Simulation summary

amorphous InGaZnO4, O atom (bonded to 1 In, 1 Ga and 2 Zn; 2.66 Å from the defect) at interstitial H (charge +1; as a hydroxyl; nearest metals In at 2.5 Å, Ga at 2.5 Å, Zn at 2.5 Å, In at 2.5 Å and In at 3.0 Å) | HSE06 on r²SCAN geometries (remark: such values missed their lab check; a learned potential made the glass) | quadrupole coupling C_Q of ¹⁷O: -2.08 MHz